Simulation summary

With DFT (r2SCAN), we obtain for an O atom (bonded to 3 In and 2 Zn; to 3 In and 1 Zn without the defect; 3.93 Å from the defect) at an O vacancy (charge +2; the missing O was bonded to 2 In and 2 Zn; nearest metals Zn at 2.0 Å, In at 2.2 Å, Zn at 2.3 Å, In at 2.4 Å and In at 3.6 Å) in a-InZnO (In:Zn = 2:1) (remark: not checked against measurements; a learned potential made the glass; includes a lasting rearrangement of the glass; without the cell's charged background, about 0.2 eV higher per unit of positive charge; with the core hole its sign may differ) an initial-state oxygen 1s core-electron binding energy minus its mean value in the film without defects of 0.01 eV and an initial-state oxygen 1s core-electron binding energy minus that of the same atom without the defect of -0.16 eV.
With PBEsol ΔSCF on HSE06 geometries, we obtain for a Hf atom (bonded to 6 O at 2.03 to 2.22 Å; bonded to the added O; 0.6 Å into the amorphous HfO2 from the interface) at interstitial O (charge -2; 1.1 Å into the amorphous InGaZnO4 from the interface) in a stack of a-HfO2/a-InGaZnO4 stack (remark: atoms' shifts narrowly missed their lab check; one small model of the interface; includes a wider rearrangement of the stack; atoms move off their sites; the frozen core made Hf's shifts 21% too large in test molecules) a Hf 4f binding energy shift relative to the average inside the defect-free amorphous HfO2 of -0.45 eV, an initial-state contribution to the Hf 4f core-level shift relative to the mean line position inside defect-free amorphous HfO2 of -0.48 eV and a core-hole screening part of the hafnium 4f XPS peak shift from the mean position inside the defect-free amorphous HfO2 layer of 0.03 eV.